formula; symmetry; system; method; remark; result
the reaction Zr(N(CH3)2)4* → Zr(N(CH3)2)3* + N(CH3)2* on Si-terminated ZrSi2(021) (axes c < a < b); -; -; harmonic transition-state theory on RPBE//rev-vdW-DF2; -; "log10 of the backward rate constant in s⁻¹ (300 °C, per site at unit coverages) 3.1; log10 of the reaction probability per collision from the gas (300 °C) -15.3"
scandium copper germanide Sc3Cu4Ge4; Immm; r2SCAN structure, axes a < b < c; r2SCAN + SOC; -; "ballistic conductance per area (across the (001) plane) 0.179 ×10¹⁵ S/m²; ballistic conductance per area (across the (100) plane) 0.291 ×10¹⁵ S/m²; ballistic conductance per area (across the (010) plane) 0.252 ×10¹⁵ S/m²; ballistic conductance per area (across the (110) plane) 0.297 ×10¹⁵ S/m²; ballistic conductance per area (across the (101) plane) 0.285 ×10¹⁵ S/m²; ballistic conductance per area (across the (011) plane) 0.250 ×10¹⁵ S/m²"
Sc substituting for W in free-standing monolayer 2H-WSe2; -; -; rev-vdW-DF2; such values missed their lab check; "transition level above valence band (-1/-2) 1.52 eV; transition level below conduction band (-1/-2) 0.08 eV; transition level relative to the vacuum level (-1/-2) -3.79 eV"
a-InGaZnO4; -; "Zn atom (bonded to 5 O; 3.54 Å from the defect) at an O vacancy holding one H (charge -1; as H on metal; the missing O was bonded to 1 In and 3 Zn; nearest metals In at 1.4 Å, Zn at 2.2 Å, Zn at 2.4 Å, Zn at 3.0 Å and In at 3.2 Å)"; r²SCAN; "such values missed their lab check; a learned potential made the glass; metals trap two of the electrons, and in HSE06 such forms are almost never as stable as charge +1; includes a lasting rearrangement of the glass; the sign means little, as η is near 1"; "quadrupole coupling C_Q of ⁶⁷Zn -7.9 MHz; field-gradient asymmetry η 0.96"